When bis(ethylcyclopentadienyl)ruthenium adsorbed on a full inhibitor layer of 2,2,6,6-tetramethyl-3,5-heptanedione (enol) (bound by Hthd → C11H19O2* + ½ H2; 1.7 per nm²) on clean TiN (100) facet (1.78 nm² supercell, gas pressure 10 Pa) is calculated with transition-state theory on r2SCAN+rVV10 (remark: not checked against measurements; its electronic state is in doubt; with estimated vibrations), the log10 of the equilibrium fractional coverage of the molecular (non-dissociated) precursor state at 250 °C, ignoring its reactions is -8.3.
When the reaction Ru(acac)3 → Ru(acac)2* + acac* (Ru(acac)3 = tris(acetylacetonato)ruthenium) on clean (0001) surface of ruthenium (1.57 nm² supercell, gas pressure 10 Pa) is calculated with transition-state theory on r2SCAN+rVV10 (remark: this method missed its lab check on sticking probabilities; a higher saddle may lie on the way; crowded by its periodic images; the adsorbed molecule has a nearly broken bond), the log10 of the frequency factor for reaction of the adsorbed molecule in s⁻¹ at 250 °C is 11.9 and the log10 of the first-order rate constant for reaction of the adsorbed species, in s⁻¹, at 250 °C is 3.9.
When the reaction O-H* + Hf(OiPr)4 → O-Hf(OiPr)3* + iPrOH (Hf(OiPr)4 = tetraisopropoxohafnium) at a full inhibitor layer of aniline (bound by aniline + OH* → C6H6N* + H2O; 4.2 per nm²) on amorphous HfO2 with 6.7 OH per 100 Å² of surface (1.19 nm² supercell, gas pressure 10 Pa) is calculated with transition-state theory on rev-vdW-DF2//r2SCAN+rVV10 (remark: not checked against measurements; a surface atom is drawn up, over an unknown barrier; an unconfirmed saddle; crowded by its periodic images; one patch of a glass that a learned potential made; with estimated vibrations), the log10 of the net rate per site in s⁻¹ at 150 °C, ignoring competing reactions is -13.9, the log10 of the net rate per site in s⁻¹ at 250 °C, ignoring competing reactions is -12.3 and the log10 of the net rate per site in s⁻¹ at 350 °C, ignoring competing reactions is -11.1.
When the reaction [C6H6N]* + Si2Cl6 → Cl* + [C6H6N]Si(SiCl3)Cl2 at a full inhibitor layer of aniline (bound by aniline → C6H6N* + ½ H2; 5.4 per nm²), less one molecule per cell, on clean (111) surface of copper (1.48 nm² of surface per supercell) is calculated with optB88-vdW//r2SCAN+rVV10 (remark: not checked against measurements), the reaction energy before product desorption, relative to the separated reactants is -1.54 eV.
When the reaction Mo(CO)6 → Mo(CO)5* + CO* at a full inhibitor layer of diethyl sulfide (bound by Et2S → C2H5S* + C2H5*; 2.6 per nm²) on clean (110) surface of molybdenum (1.54 nm² of surface per supercell) is calculated with optB88-vdW//r2SCAN+rVV10 (remark: not checked against measurements; other bonds change too; the inhibitors move aside, over an unknown barrier; the top may be a constrained point on the way into the layer), the transition-state energy relative to the separated reactants is 0.85 eV and the transition-state destabilization by the inhibitor (positive if raised), inhibited minus uninhibited surface at their respective best sites is 5.17 eV.
We ran r2SCAN+rVV10 on the reaction HfCpCl3 → C5H4Cl3Hf* + H* (by C-H scission, on the surface's metal atoms; HfCpCl3 = trichloro(cyclopentadienyl)hafnium) on clean c-TaN(100), distorted (1.54 nm² of surface per supercell) (remark: the ideal slab's distortion is peculiar to this cell) and found that its C–H separation at the saddle point for the bond that breaks is 1.40 Å, its minimum possible magnitude of the transition state's imaginary frequency is 1261 cm^-1 and its zero-point correction to the TS energy referenced to the separated reactants is -0.17 eV.
We ran optB88-vdW//r2SCAN+rVV10 on the reaction Zr(NMe2)4 → Zr(NMe2)3* + NMe2* (Zr(NMe2)4 = tetrakis(dimethylamido)zirconium) at a full inhibitor layer of aniline (bound by aniline → C6H6N* + ½ H2; 2.7 per nm²) on clean (110) surface of tungsten (1.48 nm² of surface per supercell) (remark: not checked against measurements) and found that its reaction energy before product desorption, relative to the separated reactants is -0.44 eV.
When the reaction Ru(PhEt)(Et-chd) → Ru(PhEt)* + Et-chd (Ru(PhEt)(Et-chd) = (1-ethyl-1,4-cyclohexadiene)(ethylbenzene)ruthenium) on amorphous Al2O3 slab terminated by 7.2 F per nm² (1.11 nm² of surface per supercell) is calculated with ωB97M-V//r2SCAN+rVV10 (remark: not checked against measurements; one patch of a glass that a learned potential made; the slab has a lower form), the reaction energy before product desorption, relative to the separated reactants is 0.21 eV, the overall reaction energy, separated reactants to separated products is 0.76 eV and the energy cost of desorbing the volatile by-product is 0.55 eV.
When MoO2Cl2 adsorbed on a full inhibitor layer of acetic acid (bound by AcOH → C2H3O2* + ½ H2; 7.2 per nm²), less one molecule per cell, on bare Pt(111) (1.67 nm² cell) is calculated with r2SCAN+rVV10, the minimum interatomic distance between Mo of the adsorbed molecule and H of the inhibitor layer is 3.14 Å, the precursor Mo height above the top non-hydrogen atom of the undisturbed layer is 1.8 Å and the adsorbate net charge from Bader analysis is -0.27 e.
When the reaction N-H* + Mn(EtCp)2 → N-Mn(EtCp)* + EtCpH (Mn(EtCp)2 = bis(ethylcyclopentadienyl)manganese) on amorphous Si3N4 surface with 4.3 NH2 nm⁻² and 4.3 NH nm⁻² (1.16 nm² of surface per supercell) is calculated with optB88-vdW//r2SCAN+rVV10 (remark: not checked against measurements; its edge-sharing tetrahedra may be unusually reactive; one patch of a glass that a learned potential made; the slab has a lower form), the energy cost of desorbing the volatile by-product is 0.94 eV.
We ran transition-state theory on HSE06-D3(BJ)//r2SCAN+rVV10 on the reaction O-H* + Hf(NMe2)4 → O-Hf(NMe2)3* + HNMe2 (Hf(NMe2)4 = tetrakis(dimethylamido)hafnium) at a full inhibitor layer of 3-hexyne (bound by hexyne + H* → C6H11*; 2.7 per nm²), less one molecule per cell, on amorphous MoO3 with an OH density of 4.1 nm⁻², as a model of native Mo oxide (1.46 nm² supercell, gas pressure 10 Pa) (remark: not checked against measurements; a surface atom is drawn up, over an unknown barrier; from a constrained structure, not a true saddle; one patch of a glass that a learned potential made; with estimated vibrations) and found that its log10 of the net rate per site in s⁻¹ at 150 °C, ignoring competing reactions is 4.1, its log10 of the net rate per site in s⁻¹ at 250 °C, ignoring competing reactions is 4.1 and its log10 of the net rate per site in s⁻¹ at 350 °C, ignoring competing reactions is 3.7.
When the reaction Ru(tmm)(CO)3 → RuC7H6O3* (in which the surface's O-H bond parts; Ru(tmm)(CO)3 = tricarbonyl(trimethylenemethane)ruthenium) at a full inhibitor layer of aniline (bound by aniline + OH* → C6H6N* + H2O; 3.3 per nm²), less one molecule per cell, on hexagonal La2O3(0001) surface with a hydroxyl density of 10.0 OH/nm² (1.20 nm² of surface per supercell) is calculated with HSE06-D3(BJ)//r2SCAN+rVV10 (remark: not checked against measurements; the slab has a lower form; the surface has many forms, and lower ones may exist), the transition-state energy relative to the separated reactants is 0.15 eV, the activation energy from the adsorbed state is 1.03 eV and the transition-state destabilization by the inhibitor (positive if raised), inhibited minus uninhibited surface at their respective best sites is 0.37 eV.